[r2SCAN meta-GGA] NbNiRh (Amm2): Fermi-level DOS projected onto Nb 4d orbitals (per eV per Nb atom) = 0.60, Fermi-level DOS projected onto Ni 3d orbitals (per eV per Ni atom) = 0.41, Fermi-level DOS projected onto Rh 4d orbitals (per eV per Rh atom) = 0.38
[r2SCAN meta-GGA] CaZr2Zn3 (P4/mmm): Fermi-level DOS projected onto Ca 3d orbitals (per eV per Ca atom) = 0.40, Fermi-level DOS projected onto Zr 4d orbitals (per eV per Zr atom) = 0.55, Fermi-level DOS projected onto Zn 3d orbitals (per eV per Zn atom) = 0.008
[r2SCAN meta-GGA] CrFe5 (C2/m): Fermi-level DOS projected onto Cr 3d orbitals (per eV per Cr atom) = 0.70, Fermi-level DOS projected onto Fe 3d orbitals (per eV per Fe atom) = 0.41
[r2SCAN meta-GGA] Hf₄CuP (#124): Fermi-level DOS projected onto Hf 5d orbitals (per eV per Hf atom) = 0.94, Fermi-level DOS projected onto Cu 3d orbitals (per eV per Cu atom) = 0.15, Fermi-level DOS projected onto P 3p orbitals (per eV per P atom) = 0.12
[r2SCAN+rVV10] CaLa5Se6 (C2/m): Fermi-level DOS projected onto Ca 3d orbitals (per eV per Ca atom) = 0.22, Fermi-level DOS projected onto La 5d orbitals (per eV per La atom) = 0.82, Fermi-level DOS projected onto La 4f orbitals (per eV per La atom) = 0.18, Fermi-level DOS projected onto Se 4p orbitals (per eV per Se atom) = 0.056
[r2SCAN meta-GGA] TiIrPdAl (I-4m2): Fermi-level DOS projected onto Ti 3d orbitals (per eV per Ti atom) = 0.51, Fermi-level DOS projected onto Ir 5d orbitals (per eV per Ir atom) = 0.18, Fermi-level DOS projected onto Pd 4d orbitals (per eV per Pd atom) = 0.22, Fermi-level DOS projected onto Al 3p orbitals (per eV per Al atom) = 0.14
[r2SCAN meta-GGA] Ba₂Ga₂Ge₂As (#12): Fermi-level DOS projected onto Ba 5d orbitals (per eV per Ba atom) = 0.30, Fermi-level DOS projected onto Ga 4s orbitals (per eV per Ga atom) = 0.13, Fermi-level DOS projected onto Ga 4p orbitals (per eV per Ga atom) = 0.27, Fermi-level DOS projected onto Ge 4s orbitals (per eV per Ge atom) = 0.049, Fermi-level DOS projected onto Ge 4p orbitals (per eV per Ge atom) = 0.29, Fermi-level DOS projected onto As 4s orbitals (per eV per As atom) = 0.071
[r2SCAN meta-GGA] La₂Zn₂Si (#12): Fermi-level DOS projected onto La 5d orbitals (per eV per La atom) = 1.20, Fermi-level DOS projected onto La 4f orbitals (per eV per La atom) = 0.086, Fermi-level DOS projected onto Zn 3d orbitals (per eV per Zn atom) = 0.012, Fermi-level DOS projected onto Si 3p orbitals (per eV per Si atom) = 0.16
[r2SCAN meta-GGA] Na₆PdAu₂ (#166): Fermi-level DOS projected onto Pd 4d orbitals (per eV per Pd atom) = 0.26, Fermi-level DOS projected onto Au 5d orbitals (per eV per Au atom) = 0.041
[r2SCAN meta-GGA] LaScIr (#62): Fermi-level DOS projected onto La 5d orbitals (per eV per La atom) = 1.08, Fermi-level DOS projected onto La 4f orbitals (per eV per La atom) = 0.093, Fermi-level DOS projected onto Sc 3d orbitals (per eV per Sc atom) = 0.87, Fermi-level DOS projected onto Ir 5d orbitals (per eV per Ir atom) = 0.20
[r2SCAN meta-GGA] V₂Mo₃Cr₂ (#12): Fermi-level DOS projected onto V 3d orbitals (per eV per V atom) = 0.37, Fermi-level DOS projected onto Mo 4d orbitals (per eV per Mo atom) = 0.26, Fermi-level DOS projected onto Cr 3d orbitals (per eV per Cr atom) = 0.27
[r2SCAN meta-GGA] Y₂MgInC (#123): Fermi-level DOS projected onto Y 4d orbitals (per eV per Y atom) = 0.65, Fermi-level DOS projected onto In 5s orbitals (per eV per In atom) = 0.026, Fermi-level DOS projected onto In 5p orbitals (per eV per In atom) = 1.02, Fermi-level DOS projected onto C 2p orbitals (per eV per C atom) = 0.48
[r2SCAN+rVV10] BaLaCl₄ (#15): Fermi-level DOS projected onto Ba 5d orbitals (per eV per Ba atom) = 0.042, Fermi-level DOS projected onto La 5d orbitals (per eV per La atom) = 0.21, Fermi-level DOS projected onto La 4f orbitals (per eV per La atom) = 0.21, Fermi-level DOS projected onto Cl 3p orbitals (per eV per Cl atom) = 0.002
[r2SCAN meta-GGA] Zr₃RhPt₂ZnAl₂ (#38): Fermi-level DOS projected onto Zr 4d orbitals (per eV per Zr atom) = 0.84, Fermi-level DOS projected onto Rh 4d orbitals (per eV per Rh atom) = 0.44, Fermi-level DOS projected onto Pt 5d orbitals (per eV per Pt atom) = 0.19, Fermi-level DOS projected onto Zn 3d orbitals (per eV per Zn atom) = 0.010, Fermi-level DOS projected onto Al 3p orbitals (per eV per Al atom) = 0.49
[r2SCAN meta-GGA] Ti₂Pd₃Al (#65): Fermi-level DOS projected onto Ti 3d orbitals (per eV per Ti atom) = 1.15, Fermi-level DOS projected onto Pd 4d orbitals (per eV per Pd atom) = 0.34, Fermi-level DOS projected onto Al 3p orbitals (per eV per Al atom) = 0.32
[r2SCAN meta-GGA] La2IrPdAs2O2 (P-4m2): Fermi-level DOS projected onto O 2p orbitals (per eV per O atom) = 0.033
[r2SCAN meta-GGA] Nb₆GaSn (#38): Fermi-level DOS projected onto Nb 4d orbitals (per eV per Nb atom) = 0.61, Fermi-level DOS projected onto Ga 4s orbitals (per eV per Ga atom) = 0.021, Fermi-level DOS projected onto Ga 4p orbitals (per eV per Ga atom) = 0.26, Fermi-level DOS projected onto Sn 5s orbitals (per eV per Sn atom) = 0.015, Fermi-level DOS projected onto Sn 5p orbitals (per eV per Sn atom) = 0.18
[r2SCAN meta-GGA] Ca₈RhAg₂ (#12): Fermi-level DOS projected onto Ca 3d orbitals (per eV per Ca atom) = 0.59, Fermi-level DOS projected onto Rh 4d orbitals (per eV per Rh atom) = 0.14, Fermi-level DOS projected onto Ag 4d orbitals (per eV per Ag atom) = 0.022
[r2SCAN+rVV10] Rb₂ScPaSe₄ (#10): Fermi-level DOS projected onto Sc 3d orbitals (per eV per Sc atom) = 0.80, Fermi-level DOS projected onto Pa 6d orbitals (per eV per Pa atom) = 0.40, Fermi-level DOS projected onto Pa 5f orbitals (per eV per Pa atom) = 1.45, Fermi-level DOS projected onto Se 4p orbitals (per eV per Se atom) = 0.039
[r2SCAN meta-GGA] La2MnPd3P4 (P-4m2): Fermi-level DOS projected onto La 5d orbitals (per eV per La atom) = 0.24, Fermi-level DOS projected onto La 4f orbitals (per eV per La atom) = 0.075, Fermi-level DOS projected onto Mn 3d orbitals (per eV per Mn atom) = 0.40, Fermi-level DOS projected onto Pd 4d orbitals (per eV per Pd atom) = 0.26, Fermi-level DOS projected onto P 3p orbitals (per eV per P atom) = 0.27
[r2SCAN meta-GGA] Sr₂Pd₅Cu₅ (#47): Fermi-level DOS projected onto Sr 4d orbitals (per eV per Sr atom) = 0.13, Fermi-level DOS projected onto Pd 4d orbitals (per eV per Pd atom) = 0.18, Fermi-level DOS projected onto Cu 3d orbitals (per eV per Cu atom) = 0.073
[r2SCAN meta-GGA] SrPd₉Ga₂ (#141): Fermi-level DOS projected onto Sr 4d orbitals (per eV per Sr atom) = 0.20, Fermi-level DOS projected onto Pd 4d orbitals (per eV per Pd atom) = 0.36, Fermi-level DOS projected onto Ga 4s orbitals (per eV per Ga atom) = 0.11, Fermi-level DOS projected onto Ga 4p orbitals (per eV per Ga atom) = 0.18
[r2SCAN meta-GGA] HfPd9In2 (P4/mmm): Fermi-level DOS projected onto Hf 5d orbitals (per eV per Hf atom) = 0.31, Fermi-level DOS projected onto Pd 4d orbitals (per eV per Pd atom) = 0.42, Fermi-level DOS projected onto In 5s orbitals (per eV per In atom) = 0.13, Fermi-level DOS projected onto In 5p orbitals (per eV per In atom) = 0.13
[r2SCAN+rVV10] V₂S (#129): Fermi-level DOS projected onto V 3d orbitals (per eV per V atom) = 0.73, Fermi-level DOS projected onto S 3p orbitals (per eV per S atom) = 0.14
[r2SCAN meta-GGA] Fe₄Ni₇Pd (#2): Fermi-level DOS projected onto Fe 3d orbitals (per eV per Fe atom) = 0.67, Fermi-level DOS projected onto Ni 3d orbitals (per eV per Ni atom) = 0.61, Fermi-level DOS projected onto Pd 4d orbitals (per eV per Pd atom) = 0.45
[r2SCAN meta-GGA] Hf₄PtAg (#123): Fermi-level DOS projected onto Hf 5d orbitals (per eV per Hf atom) = 0.51, Fermi-level DOS projected onto Pt 5d orbitals (per eV per Pt atom) = 0.24, Fermi-level DOS projected onto Ag 4d orbitals (per eV per Ag atom) = 0.055
[r2SCAN meta-GGA] KBaAu₂H₆ (#15): Fermi-level DOS projected onto Ba 5d orbitals (per eV per Ba atom) = 1.10, Fermi-level DOS projected onto Au 5d orbitals (per eV per Au atom) = 0.043, Fermi-level DOS projected onto H 1s orbitals (per eV per H atom) = 0.058
[r2SCAN meta-GGA] Cu₂Au₃Zn (#65): Fermi-level DOS projected onto Cu 3d orbitals (per eV per Cu atom) = 0.11, Fermi-level DOS projected onto Au 5d orbitals (per eV per Au atom) = 0.077, Fermi-level DOS projected onto Zn 3d orbitals (per eV per Zn atom) = 0.007
[r2SCAN meta-GGA] BaRhZn₃ (#221): Fermi-level DOS projected onto Ba 5d orbitals (per eV per Ba atom) = 0.92, Fermi-level DOS projected onto Rh 4d orbitals (per eV per Rh atom) = 0.25, Fermi-level DOS projected onto Zn 3d orbitals (per eV per Zn atom) = 0.009
[r2SCAN meta-GGA] Y₅Rh₂Au (#140): Fermi-level DOS projected onto Y 4d orbitals (per eV per Y atom) = 0.69, Fermi-level DOS projected onto Rh 4d orbitals (per eV per Rh atom) = 0.19, Fermi-level DOS projected onto Au 5d orbitals (per eV per Au atom) = 0.060
[r2SCAN meta-GGA] Hf₂AuZn₆ (#164): Fermi-level DOS projected onto Hf 5d orbitals (per eV per Hf atom) = 1.45, Fermi-level DOS projected onto Au 5d orbitals (per eV per Au atom) = 0.18, Fermi-level DOS projected onto Zn 3d orbitals (per eV per Zn atom) = 0.014
[r2SCAN meta-GGA] Sr₃Hf₂ZrAs₆ (#12): Fermi-level DOS projected onto Sr 4d orbitals (per eV per Sr atom) = 0.085, Fermi-level DOS projected onto Hf 5d orbitals (per eV per Hf atom) = 0.14, Fermi-level DOS projected onto Zr 4d orbitals (per eV per Zr atom) = 0.19, Fermi-level DOS projected onto As 4s orbitals (per eV per As atom) = 0.001, Fermi-level DOS projected onto As 4p orbitals (per eV per As atom) = 0.083